LaAg2InO2Se2 (P4mm), on the lattice of LaAg2BiO2Se2 | r2SCAN | mean NN distance 2.519 Å | In-site bond length averaged over the 4 nearest neighbours 2.219 Å